DFT results

Rb2TiI4Br2 (C2/m) / r2SCAN+rVV10 shifted to the HSE06 gap / α_direct at λ = 589 nm 5.2 per μm / photovoltaic efficiency limit of a 0.5 μm film from direct optical transitions 22.0 %
GaGeSe (R-3m) / r2SCAN + spin-orbit coupling (remark: The undoped crystal's own electrons and holes change the coefficient by 10 μV/K or more up to 10¹⁸ per cm³ at 900 K, and the second set's often at heavier doping and lower temperature too. Those values hang on the gap, and on giving electrons and holes the same relaxation time. r2SCAN usually makes a gap too narrow. HSE06 gives these bands a gap of 0.98 eV) / intrinsic σ/τ at 300 K 4.2e-06 ×10¹⁸ per Ω m s
Ti2CrIr5 (Pbam) / r2SCAN + spin-orbit coupling / magneto-crystalline anisotropy energy density K_MCA 0.19 MJ/m³ / MCA energy 0.13 meV per magnetic atom / magnetocrystalline anisotropy field μ₀H_A 1.5 T / κ (magnetic hardness) 1.60 / theoretical maximum energy product 18 kJ/m³
TbBiI6 (C2) / HSE06 (remark: 4f levels left out) / bandgap calculated with spin–orbit coupling (SOC) 2.47 eV / theoretical lowest direct energy gap with spin–orbit effects 2.59 eV
Ni5RhZn4 (P4/mmm) / r2SCAN + spin-orbit coupling / magneto-crystalline anisotropy energy density K_MCA 0.93 MJ/m³ / MCA energy 0.23 meV per magnetic atom
Sc (0001) contact to 1L-Bi2Se3 / r2SCAN+rVV10 with HSE06 band edges (remark: the sheet didn't stay whole; this method failed a lab check: a barrier's change between two contacts, against spectra) / n-type Schottky barrier height -0.528 eV
Y3O3Se (R-3) / r2SCAN / h⁺ polaron eff. mass 7.7 m_e
TiCuGa (P-6m2) / r2SCAN / Weiss constant θ -2.4 K
cubic Nb (100)/orthorhombic ZnAs (100) contact / r2SCAN+rVV10 with HSE06 band edges (remark: this method failed a lab check: a barrier's change between two metals on one substrate) / n-type Schottky barrier height 0.69 eV / p-type Schottky barrier height 0.22 eV
SrIr2Sn2 (I4/mmm), 193Ir Mössbauer spectrum / r2SCAN / electric quadrupole splitting at the iridium nucleus -0.15 mm/s / EFG V_zz (Ir) -0.95 ×10²¹ V/m² / η_Q(Ir) 0.00
Ba8AuIn2 (C2/m) / r2SCAN / mean atomic volume 45 Å³ per atom
Y2Sc3Ir2 (C2/m) / r2SCAN / η_Q(Y) 0.22 / EFG V_zz (Ir) -23.2 ×10²¹ V/m² / η_Q(Ir) 0.36 / magnitude of the Ir quadrupole coupling constant 457 MHz / highest ν_NQR(Ir) 233 MHz